DFT results

PBE predicts that SnSi3 (No. 63) has a ρ_calc of 3.539 g/cc, a mean nearest-neighbor separation of 2.451 Å, a length of lattice vector a of 8.223 Å, a unit-cell parameter b of 11.65 Å, a c of 3.976 Å and an average bond length from Sn to its 4 closest atoms of 2.631 Å.
r2SCAN predicts that Rb2KAsClF5 (No. 107) has a ρ_calc of 2.687 g/cc, a mean nearest-neighbor separation of 2.306 Å, a length of lattice vector a of 6.320 Å, a c of 12.85 Å, an average distance from F to the nearest atom of 1.951 Å and an average distance from Cl to the nearest atom of 3.198 Å.
PBEsol predicts that Mg2AlIn (No. 10) has a ρ_calc of 3.742 g/cc, a mean nearest-neighbor separation of 3.022 Å, an average bond length from Al to its 12 closest atoms of 3.106 Å and an average bond length from In to its 12 closest atoms of 3.106 Å.
PBE+D3(BJ) predicts that Hf2Sn2Se3S5 (No. 8) has a ρ_calc of 5.851 g/cc, a mean nearest-neighbor separation of 2.581 Å, a length of lattice vector a of 13.01 Å, a unit-cell parameter b of 7.353 Å, a c of 5.888 Å and a ∠(a, c) of the conventional cell of 92.59 degrees.
r2SCAN gives TiV2TaO8 (No. 6) a ρ_calc of 5.964 g/cc, a mean nearest-neighbor separation of 1.918 Å, a length of lattice vector a of 4.627 Å, a unit-cell parameter b of 2.973 Å, a c of 9.284 Å and a ∠(a, c) of the conventional cell of 90.80 degrees.
PBEsol gives NaLiAg6I8 (No. 216) a ρ_calc of 5.063 g/cc, a mean nearest-neighbor separation of 2.816 Å, a length of lattice vector a of 13.05 Å, an average bond length from Li to its 4 closest atoms of 2.808 Å and an average bond length from Na to its 4 closest atoms of 2.968 Å.
PBEsol gives ScAlGa2O6 (No. 146) a ρ_calc of 5.187 g/cc, a mean nearest-neighbor separation of 1.924 Å, an average bond length from Al to its 6 closest atoms of 1.937 Å and an average bond length from Sc to its 6 closest atoms of 2.106 Å.
PBEsol predicts that Cs3KAg4O4 (No. 44) has a ρ_calc of 5.105 g/cc, a mean nearest-neighbor separation of 2.310 Å, a length of lattice vector a of 6.058 Å, a unit-cell parameter b of 9.896 Å, a c of 10.13 Å and an average bond length from Cs to its 4 closest atoms of 2.980 Å.
PBEsol predicts that TaPO5 (No. 12) has a ρ_calc of 5.390 g/cc, a mean nearest-neighbor separation of 1.593 Å, a length of lattice vector a of 8.811 Å, a unit-cell parameter b of 6.493 Å, a c of 6.476 Å and a ∠(a, c) of the conventional cell of 103.9 degrees.
PBEsol gives CsK3Ag4O4 (No. 44) a ρ_calc of 4.499 g/cc, a mean nearest-neighbor separation of 2.258 Å, a length of lattice vector a of 5.722 Å, a unit-cell parameter b of 9.909 Å, a c of 9.707 Å and an average bond length from Cs to its 4 closest atoms of 2.883 Å.
PBEsol gives PdIr3Co12 (P-6m2) a ρ_calc of 12.45 g/cc, a mean nearest-neighbor separation of 2.458 Å, a length of lattice vector a of 5.151 Å, a c of 8.074 Å, an average bond length from Ir to its 12 closest atoms of 2.579 Å and an average bond length from Pd to its 12 closest atoms of 2.590 Å.
PBEsol gives GeSiO4 (No. 31) a ρ_calc of 5.281 g/cc, a mean nearest-neighbor separation of 1.814 Å, a length of lattice vector a of 2.785 Å, a unit-cell parameter b of 8.649 Å, a c of 4.301 Å and an average bond length from Ge to its 6 closest atoms of 1.878 Å.
PBEsol gives Mn6MgInC2 (No. 225) a ρ_calc of 7.177 g/cc, a mean nearest-neighbor separation of 2.084 Å, a length of lattice vector a of 7.697 Å, an average bond length from In to its 12 closest atoms of 2.721 Å and an average bond length from Mg to its 12 closest atoms of 2.721 Å.
PBE predicts that Rb2Cd8As3P3 (No. 10) has a ρ_calc of 5.309 g/cc, a mean nearest-neighbor separation of 2.766 Å, a length of lattice vector a of 7.778 Å, a unit-cell parameter b of 4.488 Å, a c of 12.70 Å and a ∠(a, c) of the conventional cell of 101.7 degrees.
PBEsol gives InAl3O6 (No. 146) a ρ_calc of 5.111 g/cc, a mean nearest-neighbor separation of 1.898 Å, a length of lattice vector a of 4.965 Å, a c of 13.32 Å and an average bond length from Al to its 6 closest atoms of 1.936 Å.
PBEsol gives Ba2SrCaTi4O12 (No. 139) a ρ_calc of 5.381 g/cc, a mean nearest-neighbor separation of 2.111 Å, a length of lattice vector a of 5.559 Å, a c of 15.70 Å, an average bond length from Sr to its 12 closest atoms of 2.744 Å and an average bond length from Ca to its 12 closest atoms of 2.734 Å.